Simulation summary

formula; symmetry; theory; remark; energy of mixing from Sn3Si4C3 and Sn3Ge4C3 in the Cm structure [meV/atom]
Sn₃Si₃GeC₃; Cm, monoclinic; MACE-MPA-0 (machine-learned potential); doubtful: the cell and its end members may not have kept one structure; 25.54